Simulation summary

formula	space group	theory	magnetization M [μ_B/atom]
Y₂MgPdO₅	Pc	r²SCAN	0.00
ZrTa₂O₆	P2₁/c	HSE	0.00
infinite-layer CaCuO₂	-	HSE	0.00
MgMn₄Ge₃	Cmmm	r²SCAN	0.00